First-principles data

| crystal | case | functional | result |
|---|---|---|---|
| first transition state in the aqueous cleavage of the Si-O bond of Si(OH)2F-OSiH3 (a cluster model of SiO2) by HF with HCl | 3 further explicit waters, etchant at 1 mol/L, its parts already together, associative path; at this point: Si-F forms and H transfer | B3LYP-D4/C-PCM | internuclear distance of the scissile Si–O bond to the leaving group 1.615 Å; imaginary frequency magnitude 208 cm-1; internuclear distance of the nascent Si–F bond 2.221 Å; bond angle between the attacking and departing groups 83 deg |
| the intermediate in the aqueous cleavage of the Si-O bond of Si(OSiH3)F2-OSiH3 (a cluster model of SiO2) by HF | no further explicit waters, etchant at 1 mol/L, associative path; at this point: adduct | B3LYP-D4/C-PCM | internuclear distance of the scissile Si–O bond to the leaving group 1.969 Å |
| the third transition state in the aqueous cleavage of the Si-O bond of Si(OH)F2-OSiH3 (a cluster model of SiO2) by water (helped by H2SO4) | 3 further explicit waters, etchant at 1 mol/L, its parts already together, associative path; at this point: Si-O breaks | B3LYP-D4/C-PCM | internuclear distance of the scissile Si–O bond to the leaving group 2.237 Å; imaginary frequency magnitude 160 cm-1 |
| first intermediate in the aqueous cleavage of the Si-O bond of SiF3-OSiH3 (a cluster model of SiO2) by H3PO4 with H3O⁺ | 3 further explicit waters, etchant at 1 mol/L, its parts already together, associative path; at this point: adduct | B3LYP-D4/C-PCM | internuclear distance of the scissile Si–O bond to the leaving group 1.664 Å |